{"compound": "cubic cesium lead bromide", "system": "+4.5% shear strain between [110] and [001]", "method": "GW (G₀W₀@PBE)", "calculated band gap Eg [eV]": 2.47}
{"compound": "BaSr2Ti3O9", "space_group": "P-3m1", "method": "WC", "calculated band gap Eg [eV]": 1.79}
{"compound": "WC-type tungsten mononitride", "system": "-2.25% biaxial strain in the (0001) plane, other dimensions held", "method": "PW91", "calculated band gap Eg [eV]": 0.00}
{"compound": "ScPS4", "space_group": "I-4", "method": "optB88-vdW", "calculated band gap Eg [eV]": 1.51}